Calculated properties

According to DFT-PBEsol, Sn2Ni2PbO7 (I4/mmm) (remark: not the ground state; without LO-TO splitting) has a top zone-centre optical mode of 759 1/cm. According to WC, L12 Al3Ti (remark: without LO-TO splitting) has a top zone-centre optical mode of 350 1/cm. At the DFT-r2SCAN level, Bi2YNaO6 (R3) (with the lattice vectors of NaScBi2O6) (remark: without LO-TO splitting) shows a top zone-centre optical mode of 585 1/cm. According to DFT (LDA), SnZnS3 (R-3) (remark: without LO-TO splitting) has a top zone-centre optical mode of 366 1/cm. According to DFT-r2SCAN, Pd4S (P-42_1c) (uniaxial strain ∥ [110]: +1%) (remark: without LO-TO splitting) has a top zone-centre optical mode of 320 1/cm. At the MACE-MPA-0 (machine-learned potential) level, Al4NP2As (Cm) (on the lattice of Ga4NP2As) (remark: without LO-TO splitting) shows a top zone-centre optical mode of 571 1/cm. According to DFT-PBEsol, delta′-NbN (P6_3/mmc) (+1% biaxial strain parallel to (11-20), zero out-of-plane strain) (remark: without LO-TO splitting) has a top zone-centre optical mode of 638 1/cm. According to SevenNet-l3i5 (machine-learned potential), MgHfN2 (R-3m) (at 5 GPa) (remark: without LO-TO splitting) has a top zone-centre optical mode of 655 1/cm. At the DFT-r2SCAN level, In6AlP7 (I-4m2) (remark: without LO-TO splitting) shows a top zone-centre optical mode of 414 1/cm. According to HISS, Ga2Ni2RuCuV2 (C222) (remark: doubtful: it relaxed to a cell whose proportions differ from the given one's by over 8%; without LO-TO splitting) has a top zone-centre optical mode of 304 1/cm. At the DFT-PBEsol level, Au5Y (F-43m) (remark: without LO-TO splitting) shows a top zone-centre optical mode of 238 1/cm. According to DFT-HSE06, ordered Al1.5Ga0.5SbBi (Fmm2) (remark: without LO-TO splitting) has a top zone-centre optical mode of 323 1/cm. At the DFT-HSE06 level, InSn3O (Pm-3m) (under biaxial strain of -2% in the (001) plane) (remark: without LO-TO splitting) shows a top zone-centre optical mode of 99 1/cm. According to DFT-PBEsol, WAs2 (C2/m) (under biaxial strain of +1% in the (001) plane) (remark: without LO-TO splitting) has a top zone-centre optical mode of 284 1/cm. At the SevenNet-l3i5 (machine-learned potential) level, BiLaSr2O6 (R-3) (remark: without LO-TO splitting) shows a top zone-centre optical mode of 597 1/cm. According to DFT-PBEsol, SnCdN2 (I-42d) (with the lattice vectors of CdGeN2) (remark: without LO-TO splitting) has a top zone-centre optical mode of 795 1/cm.